H/Si(100), coverage 5.1 H nm⁻², adsorbed on the clean p(2×2) buckled-dimer reconstruction, removal of one surface atom as SiH2(g), in-plane supercell area: 1.18 nm2 by HSE06//r2SCAN+rVV10 (remark: not checked against measurements; an upper bound) -> energy required for removal at the least strongly held site found, any ligands being taken from the surface 6.47 eV